DFT results

| formula | system | method | remark | orientationally averaged static dielectric constant, clamped cell | smallest principal component of the clamped static dielectric tensor | intermediate principal static dielectric constant (strain-clamped) | highest principal component of the static clamped-strain permittivity |
|---|---|---|---|---|---|---|---|
| tetragonal (P42/nmc) Hf0.5Zr0.5O2 with Sn on 18.8% of the cation sites | stress-free, one quasi-random Hf13Zr13Sn6O64 cell | HSE06 hybrid DFT | the same calculation in r2SCAN+rVV10 missed its lab check; the tetragonal cell is distorted, and is tetragonal only on average; linear only in small fields; functionals disagree widely | 106.3 | 16.8 | 54.2 | 247.8 |